1. amorphous InGaZnO4 cooled from the melt at 3 K/ps, O atom (bonded to 1 In and 2 Ga at 1.84 to 2.15 Å), defect-free, melt-quenched sample 8: LAK on r2SCAN geometries (remark: such values missed their lab check; a learned potential made the glass) nuclear quadrupole coupling constant C_Q of ¹⁷O 2.25 MHz